Calculated properties

Formula, Symmetry, Case, Method, Remark, Result
YCI, -, isolated sheet, GGA-PBE, -, workfunction 4.43 eV
BaSO3, Pnma, -, SevenNet-l3i5 (machine-learned potential), -, Voigt–Reuss–Hill shear modulus 17.95 GPa; isotropic Young's modulus in the Voigt–Reuss–Hill (VRH) scheme 47.03 GPa; highest phonon frequency at q = 0 for the cell used in the calculation 936.2 cm⁻¹; Poisson's ratio from the Hill-averaged bulk and shear moduli 0.310; longitudinal sound speed in the polycrystalline material 3.934 km/s; transverse sound velocity v_t of the polycrystalline aggregate 2.064 km/s
(11-20)-oriented Co2NiSi6 surface, P-3m1, 5.7 Å film, GGA-PBE, -, "near-Fermi-level density of states (DOS, window half-width ≈ 0.2 eV) 0.534 states/eV per atom"
(110)-oriented B2 CoFe surface, Pm-3m, 11.9 Å film, GGA-PBEsol, -, "near-Fermi-level density of states (DOS, window half-width ≈ 0.2 eV) 0.625 states/eV per atom; spin polarization around the Fermi energy -50.91 %; highest spin magnetic moment among all atomic sites 2.851 μ_B"
chalcopyrite CuGaSe2, I-42d, "neutral Ga-on-Cu antisite, 32-atom cell, from the pure elements", GGA-PBE, doubtful: it includes the strain energy of another functional's geometry, energy of formation 1.80 eV
NbWMo2S8, Pmm2, -, GFN1-xTB (tight binding), -, volume 17.1 Å³/atom
Hf4PtCd, C2/m, -, GGA-PBE, -, E_f -0.38 eV per atom
TaNbW2SeS7, Pm, -, GFN1-xTB (tight binding), -, "near-Fermi-level density of states (DOS, window half-width ≈ 0.4 eV) 0.470 states/eV per atom; E_mix (ref. TaNbW2Se8 and TaNbW2S8, both Pmm2) -2.547 meV/atom"